Task: estimate the r2SCAN+rVV10 result for Cu2BeSnS4 (space group I-42m).
Answer: enthalpy of formation -0.6 eV/atom